Simulation summary

Crystal; System; Theory; Remark; Highest harmonic vibrational frequency [cm⁻¹]
aqueous-phase [Ni(C10H8N2)(H2O)4]2+; "octahedral, triplet, ligand bound by 2 ring N; ligand, in any protonation state: 2,2′-bipyridine"; B3LYP-D4/C-PCM with no outer waters; -; 3826
Te(HPO4)(OH)5⁻ (aq); "octahedral, singlet, ligand bound by 1 phosphoryl O, protonated at phosphoryl O; ligand, in any protonation state: phosphate"; B3LYP-D4/C-PCM with no outer waters; -; 3727
[Fe(C5H7O2)(OH)(H2O)3]⁺ in aqueous solution; "octahedral, sextet, ligand bound by 2 carbonyl O; ligand, in any protonation state: acetylacetonate"; B3LYP-D4/C-PCM with no outer waters; -; 3816
aqueous [Ga(C2H7NO)(C2H8NO)(OH)(H2O)2]³⁺ ion; "octahedral, singlet, ligand bound by 2 alcohol OH and 1 amine N, protonated at amine N and coordinated alcohol O ×2; ligand, in any protonation state: ethanolamine"; B3LYP-D4/C-PCM with no outer waters; -; 3804
[CrCl2(H2O)4]⁺ in aqueous solution; octahedrally coordinated, quartet spin state; B3LYP-D4/C-PCM with no outer waters; -; 3785
uncharged aqueous species [Co(C4H4O4)(H2O)5]; "octahedral, quartet, ligand bound by 1 carboxyl O; ligand, in any protonation state: succinate"; B3LYP-D4/C-PCM with no outer waters; -; 3828
Ag(C3H2O4)(H2O)2⁻ (aq); "roughly seesaw, singlet, ligand bound by 2 carboxyl O; ligand, in any protonation state: malonate"; B3LYP-D4/C-PCM with no outer waters; -; 3826
aqueous [SbOF2(OH)3]²⁻; octahedral, singlet; B3LYP-D4/C-PCM with no outer waters; -; 3782
[Ni(C2H4NO2)(H2O)4]⁺ in aqueous solution; "octahedral, triplet, ligand bound by 1 O on N and 1 carbonyl O, protonated at amide N; ligand, in any protonation state: acetohydroxamate"; B3LYP-D4/C-PCM with no outer waters; a structure keeps a stray imaginary mode; 3827
aqueous C2H4O7P2⁴⁻; "singlet, protonated at alcohol O; ligand, in any protonation state: 1-hydroxyethane-1,1-diphosphonate"; B3LYP-D4/C-PCM with no outer waters; -; 3615
uncharged aqueous species [Cu(C7H5O2)(H2O)2]; "T-shaped, singlet, ligand bound by 1 carboxyl O; ligand, in any protonation state: benzoate"; B3LYP-D4/C-PCM with no outer waters; -; 3815
SiF2(OH)3⁻ (aq); trigonal-bipyramidal coordination, total spin 0; B3LYP-D4/C-PCM with no outer waters; -; 3822
WO2(C3H2O4)(OH)(H2O)⁻ (aq); "distorted octahedral, singlet, ligand bound by 2 carboxyl O; ligand, in any protonation state: malonate"; B3LYP-D4/C-PCM with no outer waters; -; 3821
aqueous-phase [Fe(C6H4NO2)(H2O)4]2+; "octahedral, sextet, ligand bound by 1 carboxyl O and 1 ring N; ligand, in any protonation state: picolinate"; B3LYP-D4/C-PCM with no outer waters; -; 3797
aqueous [Hg(C3H4N2)(OH)(H2O)]⁺; "T-shaped, singlet, ligand bound by 1 ring N, protonated at ring N; ligand, in any protonation state: imidazole"; B3LYP-D4/C-PCM with no outer waters; -; 3843
aqueous [Mn(NH3)4(H2O)2]³⁺ ion; octahedron, 2S+1 = 5; B3LYP-D4/C-PCM with no outer waters; -; 3820